When a Si atom (bonded to 3 C and Cl) of intact adsorbed SiMe3Cl on clean (11-20) surface of the 4H polytype of SiC (areal coverage of 0.93 per square nanometer) is calculated with r2SCAN on r2SCAN+rVV10 geometries (remark: at best metastable, as a reacted form is lower; less sure, as electrons probably drifted into a level that the hole pulls down), the Bader atomic charge q(Si) in the core-hole final state, hole charge counted is 1.78 e and the screening electrons gained by the adsorbate with the core hole (Bader count, which overstates charge transfer) is 0.20.
We ran r2SCAN on r2SCAN+rVV10 geometries on a surface Si atom (bonded to 3 Si, and to Sb of the adsorbate; level with the adsorbate-free surface's top heavy atom) beside the adsorbed product of the step Si-H* + Sb(NMe2)3 → Si-Sb(NMe2)2* + HNMe2 on H–Si(100)(2×1) with one Si–H bond per dimer atom (areal coverage of 0.85 per square nanometer) (remark: the product may have lower forms) and found that its net Bader charge of the silicon atom in the ground state is -0.06 e.
When a Si atom (in SiH3; bonded to 3 H, and to Ge of the surface) of reacted SiH3Cl (split into SiH3 (on Ge) and Cl (on Ge)) on bare Ge(100) p(2×2) surface with tilted dimers (areal coverage of 0.78 per square nanometer) is calculated with r2SCAN on r2SCAN+rVV10 geometries (remark: other products may be lower), the net Bader charge of the silicon atom in the ground state is 2.11 e, the Bader atomic charge q(Si) in the core-hole final state, hole charge counted is 1.12 e and the screening electrons gained by the adsorbate with the core hole (Bader count, which overstates charge transfer) is 0.78.
When a surface Si atom (bonded to 3 N, and to N of the adsorbate; 0.4 Å above the adsorbate-free surface's top heavy atom; Si-N 1.67 to 1.77 Å, Si-adsorbate N 1.81 Å) beside reacted Hf(NMe2)4 (split into C6H17HfN3 (on N and Si), H (on N) and C2H6N (on Si)) on pristine β-Si3N4(10-10) (areal coverage of 0.76 per square nanometer) is calculated with r2SCAN on r2SCAN+rVV10 geometries (remark: other products may be lower), the net Bader charge of the silicon atom in the ground state is 3.05 e and the Bader atomic charge q(Si) in the core-hole final state, hole charge counted is 2.94 e.
When a surface Si atom (bonded to 3 Co and 3 Si, and to O of the adsorbate; 0.1 Å below the adsorbate-free surface's top heavy atom) beside intact adsorbed Co2(CO)8 on bare CoSi2(111) slab whose topmost trilayer is Si–Co–Si (areal coverage of 0.91 per square nanometer) is calculated with r2SCAN on r2SCAN+rVV10 geometries (remark: at best metastable, as a reacted form is lower), the net Bader charge of the silicon atom in the ground state is 1.10 e and the Bader atomic charge q(Si) in the core-hole final state, hole charge counted is 0.26 e.
When O replacing P neighboring Si replacing In in InP (charge +2, atom: Si with 1 O at 1.63 Å and 3 P at 2.30 to 2.35 Å, part of the defect) is calculated with r²SCAN, the net Bader charge on Si in the ground state is 2.29 e.
When a Si atom (bonded to 3 Cl and Si) of intact adsorbed Si2Cl6 on bare Al(111) (coverage 0.91 per nm²) is calculated with r2SCAN on r2SCAN+rVV10 geometries (remark: partly dissociated, with a bond stretched by over 18%; at best metastable, as a reacted form is lower), the net Bader charge of the silicon atom in the ground state is 2.08 e, the Bader atomic charge q(Si) in the core-hole final state, hole charge counted is 1.31 e and the screening electrons gained by the adsorbate with the core hole (Bader count, which overstates charge transfer) is 0.64.